DFT results

Q: What does harmonic transition-state theory on r2SCAN+rVV10//rev-vdW-DF2 give for the reaction Al(C2H5)(acac)* → Al(C2H5)* + acac* on Al-terminated RuAl(100) (acac: acetylacetonate) (remark: the same calculation in rev-vdW-DF2 missed its lab check on barriers; only an estimate, as no saddle converged)?
A: The base-10 logarithm of the forward reaction rate constant in s⁻¹ at 200 °C is -12.5, the base-10 logarithm of the forward reaction rate constant in s⁻¹ at 300 °C is -7.5, the base-10 logarithm of the forward reaction rate constant in s⁻¹ at 400 °C is -4.0 and the log10 of the reverse rate constant in s⁻¹ at 300 °C, per site at unit coverages is 11.9.